Simulation summary

## triclinic Zn₁₂Sn₅Si₇N₂₄ (space group P1)
r2SCAN meta-GGA results
density: 5.74 g/cc
signed distance to the hull of all other phases (positive above): 23 meV/atom
cohesive energy (E_coh): 4.36 eV per atom

## tetragonal HfRu₈Si₇ (space group P4/mmm)
r2SCAN meta-GGA results
density: 9.52 g/cc
signed distance to the hull of all other phases (positive above): 20 meV/atom
cohesive energy (E_coh): 6.27 eV per atom
DOS at the Fermi level: 0.11 per eV per atom

## monoclinic rhodium vanadate (RhVO₄) (space group P2₁)
r2SCAN+U results
density: 5.95 g/cc

## monoclinic zirconium titanate (ZrTiO₄) (space group C2/c)
r2SCAN+U results
density: 5.28 g/cc
experimental value: ZrTiO4 (orthorhombic, Pbcn): density = 5.15 g/cm³ (theoretical density from unit cell)

## trigonal Li₂AlHO₂ (space group P-3m1)
r2SCAN meta-GGA results
density: 2.56 g/cc
signed distance to the hull of all other phases (positive above): 7 meV/atom
cohesive energy (E_coh): 4.59 eV per atom

## monoclinic Ba₇Nb₂₈O₄₃ (space group P2/m)
r2SCAN meta-GGA results
density: 6.93 g/cc
signed distance to the hull of all other phases (positive above): 31 meV/atom
cohesive energy (E_coh): 6.72 eV per atom
DOS at the Fermi level: 0.23 per eV per atom

## LuGe2O5F (space group Pnma)
r2SCAN meta-GGA results
density: 7.36 g/cc
signed distance to the hull of all other phases (positive above): 72 meV/atom
cohesive energy (E_coh): 5.56 eV per atom

## orthorhombic TbNiGe (space group Pnma)
r2SCAN meta-GGA results
density: 9.09 g/cc
signed distance to the hull of all other phases (positive above): -34 meV/atom
DOS at the Fermi level: 0.59 per eV per atom

## monoclinic Er₃Zn₄Si₄ (space group C2/m)
r2SCAN meta-GGA results
density: 7.10 g/cc
DOS at the Fermi level: 0.336 per eV per atom

## cubic MnRh₄Ga₃ (space group Fd-3m)
r2SCAN meta-GGA results
density: 10.31 g/cc
signed distance to the hull of all other phases (positive above): -6 meV/atom
cohesive energy (E_coh): 4.93 eV per atom
DOS at the Fermi level: 0.17 per eV per atom

## Ti6N7 (space group P-3m1)
r2SCAN meta-GGA results
density: 5.18 g/cc
signed distance to the hull of all other phases (positive above): 130 meV/atom
cohesive energy (E_coh): 6.45 eV per atom
DOS at the Fermi level: 0.38 per eV per atom

## orthorhombic Y₅PdGe₂ (space group Cmcm)
r2SCAN meta-GGA results
density: 5.72 g/cc
signed distance to the hull of all other phases (positive above): 27 meV/atom
cohesive energy (E_coh): 4.88 eV per atom
DOS at the Fermi level: 0.35 per eV per atom

## triclinic Ba₅Mo₄SbO₈F₂₁ (space group P1)
r2SCAN meta-GGA results
density: 4.87 g/cc
signed distance to the hull of all other phases (positive above): 12 meV/atom
cohesive energy (E_coh): 5.11 eV per atom

## NiCu8P3 (space group P63)
r2SCAN meta-GGA results
density: 7.58 g/cc
signed distance to the hull of all other phases (positive above): 59 meV/atom
cohesive energy (E_coh): 3.91 eV per atom
DOS at the Fermi level: 0.21 per eV per atom

## monoclinic Ni₁₆Ge₁₅Te (space group Pm)
r2SCAN meta-GGA results
density: 8.19 g/cc
signed distance to the hull of all other phases (positive above): 31 meV/atom
cohesive energy (E_coh): 4.45 eV per atom
DOS at the Fermi level: 0.32 per eV per atom

## monoclinic Ni₃Cu₂ (space group C2/m)
r2SCAN meta-GGA results
density: 9.28 g/cc
signed distance to the hull of all other phases (positive above): 26 meV/atom
cohesive energy (E_coh): 4.32 eV per atom
DOS at the Fermi level: 0.76 per eV per atom